Calculated properties

As2TeSe6 in C2/m; r2SCAN+rVV10; formation energy 0.00 eV/atom
Nb2O3 in R-3; DFT (r2SCAN); formation energy -2.59 eV/atom
MnGe(BO3)2 in R-3; r2SCAN+U; formation energy -2.35 eV/atom
CaAlSiH in P3m1; DFT (r2SCAN); formation energy -0.47 eV/atom
KCd(CO3)F in P-6c2; DFT (r2SCAN); formation energy -1.94 eV/atom
Ga3VO7 in R3m; DFT (r2SCAN); formation energy -2.20 eV/atom
Ba5V3O12F in P63/m; DFT (r2SCAN); formation energy -3.22 eV/atom
Hf3Zn3N in Fd-3m; DFT (r2SCAN); formation energy -0.80 eV/atom
Er(OH)2Cl in P21/m; r2SCAN+rVV10; formation energy -2.39 eV/atom
Zr(AsO4)F in C2/m; DFT (r2SCAN); formation energy -2.61 eV/atom
Li6UO6 in R-3m; DFT (r2SCAN); formation energy -2.57 eV/atom
Ti2Sn3O10 in Cmm2; DFT (r2SCAN); formation energy -2.42 eV/atom
CdGeN2 in I-42d; DFT (r2SCAN); formation energy -0.10 eV/atom
Sr2SiO4 in Fddd; DFT (r2SCAN); formation energy -3.24 eV/atom [measured: Sr2SiO4 (phase not stated): formation enthalpy = -2304.5 kJ/mol (298 K)]
Ca2MnFeO5 in Pnma; r2SCAN+U; formation energy -2.55 eV/atom
Ag2ZnGeS4 in Pmn21; DFT (r2SCAN); formation energy -0.47 eV/atom [measured: Ag2ZnGeS4 (phase not stated): formation enthalpy = -449.2 kJ/mol (298.15 K, from equilibrium with GeS, GeS2 and ZnS, extrapolated from about 500 K, EMF of galvanic cells)]
PtIn8O8 in Fm-3m; DFT (r2SCAN); formation energy -1.57 eV/atom
Li2CoSiO4 in Pna21; r2SCAN+U; formation energy -2.45 eV/atom
CaPO3F·2H2O in P-1; r2SCAN+rVV10; formation energy -2.10 eV/atom
CsFeMo2O8 in P-3; r2SCAN+U; formation energy -2.00 eV/atom
Rb2PrCl5 in Pnma; r2SCAN+rVV10; formation energy -2.58 eV/atom
CaBi6O4(PO4)4 in P-1; DFT (r2SCAN); formation energy -2.10 eV/atom
Ca2SiO4 in P21/c; DFT (r2SCAN); formation energy -3.32 eV/atom [measured: formation enthalpy = -551.5 kcal/mol (β, 298 K)]
In4GeS3 in I4/mmm; DFT (r2SCAN); formation energy -0.44 eV/atom
Na2CeS3 in C2/m; DFT (r2SCAN); formation energy -1.80 eV/atom
VPd2 in Immm; DFT (r2SCAN); formation energy -0.31 eV/atom
Ba2Ni(PO4)2 in P21/c; r2SCAN+U; formation energy -2.83 eV/atom
Be2Si2As3P in C2; DFT (r2SCAN); formation energy -0.33 eV/atom
SmTe2 in P4/nmm; r2SCAN+rVV10; formation energy -1.46 eV/atom
LaP3O9·3H2O in P-6; DFT (r2SCAN); formation energy -2.04 eV/atom
NaNdFeWO6 in P21; r2SCAN+U; formation energy -2.55 eV/atom
LiMo2O5(AsO4) in Pmmn; DFT (r2SCAN); formation energy -1.91 eV/atom